Simulation summary

GGA-PBEsol gives H_i migration in rock-salt titanium(III) nitride (Fm-3m) (path: the lowest for long-range travel) (remark: a rival form or path lies close; not checked against measurements) an energy barrier to migration with the cell volume changed hydrostatically by -1.5% of 0.325 eV, an energy barrier to migration with the cell volume changed hydrostatically by +1.5% of 0.320 eV, an Em at -2% biaxial (001) in-plane strain of 0.330 eV, an Em at +2% biaxial (001) in-plane strain of 0.317 eV, a migration energy at -1% strain under uniaxial stress along [100] of 0.323 eV and a migration energy at +1% strain under uniaxial stress along [100] of 0.321 eV.
r2SCAN meta-GGA gives Mn migration by the interstitial mechanism in beta-Ga2O3 (C2/m) (path: the lowest for long-range travel along one line, charge +3) (remark: a rival form or path lies close; the supercell may bias an open shell's anisotropy; not checked against measurements) an energy barrier to migration with the cell volume changed hydrostatically by -1.5% of 0.550 eV, an energy barrier to migration with the cell volume changed hydrostatically by +1.5% of 0.592 eV, an Em at -2% biaxial (001) in-plane strain of 0.632 eV, an Em at +2% biaxial (001) in-plane strain of 0.563 eV, a migration energy at -1% strain under uniaxial stress along [100] of 0.561 eV and a migration energy at +1% strain under uniaxial stress along [100] of 0.585 eV.
r2SCAN meta-GGA predicts that Sn_i migration in m-zirconium(IV) oxide (path: the lowest for long-range travel along one line, charge 0) (remark: a rival form or path lies close; not checked against measurements) has an energy barrier to migration with the cell volume changed hydrostatically by -1.5% of 2.304 eV, an energy barrier to migration with the cell volume changed hydrostatically by +1.5% of 1.987 eV, an Em at -2% biaxial (001) in-plane strain of 2.190 eV, an Em at +2% biaxial (001) in-plane strain of 1.860 eV, a migration energy at -1% strain under uniaxial stress along [100] of 2.225 eV and a migration energy at +1% strain under uniaxial stress along [100] of 2.092 eV.
r2SCAN meta-GGA gives Pd_i migration in wurtzite gallium mononitride (P63mc) (path: the lowest for long-range travel within one plane, charge +2) (remark: a change of spin could lower the barrier; a rival form or path lies close; the supercell may bias an open shell's anisotropy; not checked against measurements) an energy barrier to migration with the cell volume changed hydrostatically by -1.5% of 0.694 eV, an energy barrier to migration with the cell volume changed hydrostatically by +1.5% of 0.572 eV, an Em at -2% biaxial (001) in-plane strain of 0.627 eV, an Em at +2% biaxial (001) in-plane strain of 0.545 eV, a migration energy at -1% strain under uniaxial stress along [100], most favorable orientation of 0.626 eV and a migration energy at +1% strain under uniaxial stress along [100], most favorable orientation of 0.613 eV.
r2SCAN meta-GGA gives O migration by the vacancy mechanism in 4H-SiC (P63mc) (path: the lowest for long-range travel within one plane, on C's site, paired with a vacancy of C, charge 0) (remark: a rival form or path lies close; not checked against measurements) an energy barrier to migration with the cell volume changed hydrostatically by -1.5% of 3.302 eV, an energy barrier to migration with the cell volume changed hydrostatically by +1.5% of 3.208 eV, an Em at -2% biaxial (001) in-plane strain of 3.459 eV, an Em at +2% biaxial (001) in-plane strain of 2.993 eV, a migration energy at -1% strain under uniaxial stress along [100], most favorable orientation of 3.395 eV and a migration energy at +1% strain under uniaxial stress along [100], most favorable orientation of 3.205 eV.
r2SCAN meta-GGA gives Si_i migration in cubic gallium monophosphide (path: the lowest for long-range travel, charge +2) (remark: a rival form or path lies close; not checked against measurements) an energy barrier to migration with the cell volume changed hydrostatically by -1.5% of 0.999 eV, an energy barrier to migration with the cell volume changed hydrostatically by +1.5% of 1.013 eV, a migration energy at -2% biaxial strain in the (001) plane for the most favorable orientation of 0.920 eV, a migration energy at +2% biaxial strain in the (001) plane for the most favorable orientation of 0.981 eV, a migration energy at -1% strain under uniaxial stress along [110], most favorable orientation of 0.929 eV and a migration energy at +1% strain under uniaxial stress along [110], most favorable orientation of 0.915 eV.
r2SCAN meta-GGA gives Ag migration by the interstitial mechanism in CuAu-I ordered InGaAs2 (P-4m2) (an ordered alloy, path: the lowest for long-range travel, charge +1) (remark: a rival form or path lies close; not checked against measurements) an energy barrier to migration with the cell volume changed hydrostatically by -1.5% of 0.339 eV, an energy barrier to migration with the cell volume changed hydrostatically by +1.5% of 0.300 eV, an Em at -2% biaxial (001) in-plane strain of 0.346 eV, an Em at +2% biaxial (001) in-plane strain of 0.297 eV, a migration energy at -1% strain under uniaxial stress along [100] of the tetragonal cell, most favorable orientation of 0.307 eV and a migration energy at +1% strain under uniaxial stress along [100] of the tetragonal cell, most favorable orientation of 0.296 eV.
r2SCAN meta-GGA predicts that vacancy-mediated Hf diffusion on the Al sublattice in sapphire (aluminum(III) oxide) (path: the lowest for long-range travel within one plane, charge -2) (remark: a rival form or path lies close; not checked against measurements) has an energy barrier to migration with the cell volume changed hydrostatically by -1.5% of 2.652 eV, an energy barrier to migration with the cell volume changed hydrostatically by +1.5% of 2.432 eV, an Em at -2% biaxial (001) in-plane strain of 3.034 eV, an Em at +2% biaxial (001) in-plane strain of 2.113 eV, a migration energy at -1% strain under uniaxial stress along [100], most favorable orientation of 2.585 eV and a migration energy at +1% strain under uniaxial stress along [100], most favorable orientation of 2.414 eV.
GGA-PBEsol gives vacancy-mediated Mn diffusion on the Ni sublattice in MnP-type nickel monosilicide (path: the lowest for long-range travel) (remark: a rival form or path lies close; not checked against measurements) an energy barrier to migration with the cell volume changed hydrostatically by -1.5% of 2.445 eV, an energy barrier to migration with the cell volume changed hydrostatically by +1.5% of 2.329 eV, a migration energy at -1% strain under uniaxial stress along [100] of 2.337 eV and a migration energy at +1% strain under uniaxial stress along [100] of 2.415 eV.
r2SCAN meta-GGA gives O migration by the interstitial mechanism in cubic BAs (F-43m) (path: the lowest for long-range travel, charge 0) (remark: a rival form or path lies close; not checked against measurements) an energy barrier to migration with the cell volume changed hydrostatically by -1.5% of 2.407 eV, an energy barrier to migration with the cell volume changed hydrostatically by +1.5% of 2.457 eV, a migration energy at -2% biaxial strain in the (001) plane for the most favorable orientation of 1.924 eV, a migration energy at +2% biaxial strain in the (001) plane for the most favorable orientation of 2.294 eV, a migration energy at -1% strain under uniaxial stress along [110], most favorable orientation of 2.306 eV and a migration energy at +1% strain under uniaxial stress along [110], most favorable orientation of 2.485 eV.
r2SCAN meta-GGA gives vacancy-mediated F diffusion on the O sublattice in polar orthorhombic hafnium(IV) oxide (Pca21) (path: the lowest for long-range travel along one line, charge +3) (remark: the pair may not be bound; a rival form or path lies close; not checked against measurements) an energy barrier to migration with the cell volume changed hydrostatically by -1.5% of 0.637 eV, an energy barrier to migration with the cell volume changed hydrostatically by +1.5% of 0.580 eV, an Em at -2% biaxial (001) in-plane strain of 0.648 eV, an Em at +2% biaxial (001) in-plane strain of 0.586 eV, a migration energy at -1% strain under uniaxial stress along [100] of 0.589 eV and a migration energy at +1% strain under uniaxial stress along [100] of 0.628 eV.
r2SCAN meta-GGA predicts that S_i migration in diamond-cubic germanium (path: the lowest for long-range travel, charge 0) (remark: this method missed its lab check) has an energy barrier to migration with the cell volume changed hydrostatically by -1.5% of 1.351 eV, an energy barrier to migration with the cell volume changed hydrostatically by +1.5% of 1.282 eV, a migration energy at -2% biaxial strain in the (001) plane for the most favorable orientation of 1.206 eV, a migration energy at -1% strain under uniaxial stress along [110], most favorable orientation of 1.341 eV and a migration energy at +1% strain under uniaxial stress along [110], most favorable orientation of 1.319 eV.